First-principles data

| Formula | Space group | Theory | Rigidity modulus [GPa] | Elastic modulus [GPa] |
|---|---|---|---|---|
| Ga2Sr3P4 | C2/c | r2SCAN meta-GGA | 32 | 79 |